Computed values

We ran DFT (r2SCAN) on thorium monocarbide (space group P6₃/mmc) and found that its formation energy is -0.3 eV per atom. In experiments on ThC (Fm-3m), the formation enthalpy is -125.6 kJ/mol (298 K).